Simulation summary

[GGA-PBEsol] BaPbZr2O6 (space group Cm), -2.25% biaxial strain in the (100) plane, other dimensions held (remark: doubtful): harmonic average of the effective mass of holes over crystal directions = 1.590 m0, energy relative to the unstrained structure = 17.93 meV/atom
[DFT-LDA] K₂HfF₆ (space group C2/c), +2% biaxial strain parallel to (001): energy relative to the unstrained structure = 2.399 meV/atom, ⟨σ∥⟩ (tension positive) = 1.868 GPa